PW91 run on Li2Sb2Se3S in Pm (remark: doubtful: the cell and its end members may not have kept one structure) finished: mixing energy relative to LiSbS2 and LiSbSe2 in the P21/m structure = 10.04 meV per atom